First-principles data

Calculations on BaBC₇ (Amm2) with TPSS yield a DOS within ~0.2 eV of EF of 0.214 states/eV per atom.